First-principles data

amorphous In-Ga-Zn oxide (In:Ga:Zn = 1:4:1), O atom (neighbours Ga at 1.93 Å (which has 4 O), Ga at 1.94 Å (4 O), In at 2.33 Å (5 O), In at 2.41 Å (5 O); 2.8 Å from the defect) at an O vacancy (charge +2; the missing O was bonded to 3 Ga; nearest metals Ga at 1.7 Å, Ga at 2.3 Å, Ga at 2.3 Å, Ga at 3.4 Å and Ga at 3.6 Å) by DFT (r2SCAN) (remark: such values missed their lab check; a learned potential made the glass; the sign means little, as η is near 1) → quadrupole coupling C_Q of ¹⁷O -2.10 MHz, field-gradient asymmetry η 0.94
InGaZnO₄ (amorphous), O atom (bonded to 4 Zn; 2.78 Å from the defect) at an O vacancy with one H 4.0 Å away (charge -1; as H on metal; the missing O was bonded to 1 In, 1 Ga and 1 Zn; the metals nearest to the vacant site are Ga at 1.4 Å, In at 1.7 Å, Zn at 2.2 Å, Zn at 3.3 Å and In at 3.5 Å) by DFT (r2SCAN) (remark: such values missed their lab check; a learned potential made the glass; metals trap two of the electrons, and in HSE06 such forms are almost never as stable as charge +1) → quadrupole coupling C_Q of ¹⁷O 2.62 MHz, field-gradient asymmetry η 0.63
amorphous In-Ga-Zn oxide (In:Ga:Zn = 2:1:3), O atom (bonded to 1 In and 3 Zn; 3.52 Å from the defect) at interstitial H (charge +1; as a hydroxyl; nearest metals In at 2.7 Å, In at 2.8 Å, Zn at 2.8 Å, Zn at 2.8 Å and Ga at 3.1 Å) by DFT (r2SCAN) (remark: such values missed their lab check; a learned potential made the glass; includes a lasting rearrangement of the glass) → quadrupole coupling C_Q of ¹⁷O -1.83 MHz, field-gradient asymmetry η 0.16
a-GaZnO (Ga:Zn = 2:1), O atom (bonded to 2 Ga and 2 Zn; 2.86 Å from the defect) at interstitial H (charge -1; as H on metal; nearest metals Ga at 1.5 Å, Zn at 2.4 Å, Ga at 2.5 Å, Ga at 2.9 Å and Ga at 3.3 Å) by HSE06 on r2SCAN geometries (remark: such values missed their lab check; a learned potential made the glass; usually not the lowest form at this charge) → quadrupole coupling C_Q of ¹⁷O 2.29 MHz
a-GaZnO (Ga:Zn = 1:1), O atom (bonded to 3 Ga; 3.12 Å from the defect) at an O vacancy with one H 2.2 Å away (charge -1; as H on metal; the missing O was bonded to 2 Ga and 2 Zn; the metals nearest to the vacant site are Ga at 1.4 Å, Ga at 1.6 Å, Zn at 2.1 Å, Zn at 2.6 Å and Zn at 2.7 Å) by LAK on r2SCAN geometries (remark: such values missed their lab check; a learned potential made the glass; metals trap two of the electrons) → quadrupole coupling C_Q of ¹⁷O 5.05 MHz
amorphous mixed oxide of indium, gallium and zinc in the atomic proportions 2:1:2, O atom (bonded to 1 In, 1 Ga and 1 Zn; 3.00 Å from the defect) at an O vacancy holding two H (charge +2; as one H on metal and a hydroxyl; the missing O was bonded to 1 In, 1 Ga and 1 Zn; nearest metals Ga at 1.7 Å, In at 2.3 Å, Zn at 2.4 Å, In at 3.3 Å and Zn at 3.4 Å) by DFT (r2SCAN) (remark: such values missed their lab check; a learned potential made the glass) → quadrupole coupling C_Q of ¹⁷O 3.98 MHz, field-gradient asymmetry η 0.30
amorphous Ga2O3, O atom (bonded to 3 Ga; 1.81 Å from the defect) at interstitial H (charge +1; as a hydroxyl; nearest metals Ga at 2.4 Å, Ga at 2.5 Å, Ga at 2.8 Å, Ga at 3.0 Å and Ga at 3.1 Å) by DFT (r2SCAN) (remark: such values missed their lab check; a learned potential made the glass; includes a lasting rearrangement of the glass) → quadrupole coupling C_Q of ¹⁷O -4.46 MHz, field-gradient asymmetry η 0.89
amorphous mixed oxide of indium, gallium and zinc in the atomic proportions 1:1:2, O atom (bonded to 2 In, 1 Ga and 1 Zn; 2.81 Å from the defect) at an O vacancy holding one H (charge -1; as H on metal; the missing O was bonded to 1 In, 1 Ga and 1 Zn; nearest metals Ga at 1.7 Å, In at 2.2 Å, Zn at 2.4 Å, Zn at 3.1 Å and Zn at 3.2 Å) by HSE06 on r2SCAN geometries (remark: such values missed their lab check; a learned potential made the glass; it may ionize in a larger cell; metals trap two of the electrons, and in HSE06 such forms are almost never as stable as charge +1) → quadrupole coupling C_Q of ¹⁷O -1.81 MHz